Ti3GeO8 (C222) was studied in r2SCAN, where its most intense Raman peak equals 176 1/cm, its percentage contribution of the strongest mode to the total integrated Raman intensity equals 22, its scattering efficiency of the most intense Raman band equals 750 ×10⁻⁹ per cm per sr, its sum of the scattering efficiencies of all Raman lines equals 3400 ×10⁻⁹ per cm per sr and its average electronic dielectric constant equals 5.42.
Within r2SCAN, AlCd2AgS4 (I-42m, #121) is found to have a most intense Raman peak of 249 1/cm, a percentage contribution of the strongest mode to the total integrated Raman intensity of 42, a scattering efficiency of the most intense Raman band of 480 ×10⁻⁹ per cm per sr, a sum of the scattering efficiencies of all Raman lines of 1100 ×10⁻⁹ per cm per sr and an average electronic dielectric constant of 5.34.
VLiK2O4 (C2/m, #12) was studied in r2SCAN, where its most intense Raman peak equals 882 1/cm, its percentage contribution of the strongest mode to the total integrated Raman intensity equals 21, its scattering efficiency of the most intense Raman band equals 64 ×10⁻⁹ per cm per sr, its sum of the scattering efficiencies of all Raman lines equals 310 ×10⁻⁹ per cm per sr and its average electronic dielectric constant equals 2.78.
Within r2SCAN, MgK6O4 (P63mc, #186) is found to have a most intense Raman peak of 149 1/cm, a percentage contribution of the strongest mode to the total integrated Raman intensity of 34, a scattering efficiency of the most intense Raman band of 54 ×10⁻⁹ per cm per sr, a sum of the scattering efficiencies of all Raman lines of 160 ×10⁻⁹ per cm per sr and an average electronic dielectric constant of 2.93.
Sn7GeO16 (Immm) was studied in r2SCAN, where its most intense Raman peak equals 631 1/cm, its percentage contribution of the strongest mode to the total integrated Raman intensity equals 58, its scattering efficiency of the most intense Raman band equals 48 ×10⁻⁹ per cm per sr, its sum of the scattering efficiencies of all Raman lines equals 84 ×10⁻⁹ per cm per sr and its average electronic dielectric constant equals 4.13.
19H-SiC was studied in r2SCAN, where its most intense Raman peak equals 788 1/cm, its percentage contribution of the strongest mode to the total integrated Raman intensity equals 34, its scattering efficiency of the most intense Raman band equals 53 ×10⁻⁹ per cm per sr, its sum of the scattering efficiencies of all Raman lines equals 150 ×10⁻⁹ per cm per sr and its average electronic dielectric constant equals 6.62. In experiments on SiC (phase not stated), the electronic permittivity is 6.7 (approximate).
Within r2SCAN+rVV10 and r2SCAN, Au2BaGeSe3S (P1, #1) is found to have a most intense Raman peak of 214 1/cm, a percentage contribution of the strongest mode to the total integrated Raman intensity of 41, a scattering efficiency of the most intense Raman band of 5800 ×10⁻⁹ per cm per sr, a sum of the scattering efficiencies of all Raman lines of 14000 ×10⁻⁹ per cm per sr and an average electronic dielectric constant of 7.08.
ordered CuBSe0.5S1.5 (C2, #5) was studied in r2SCAN, where its most intense Raman peak equals 352 1/cm, its percentage contribution of the strongest mode to the total integrated Raman intensity equals 12, its scattering efficiency of the most intense Raman band equals 360 ×10⁻⁹ per cm per sr, its sum of the scattering efficiencies of all Raman lines equals 3000 ×10⁻⁹ per cm per sr and its average electronic dielectric constant equals 8.08.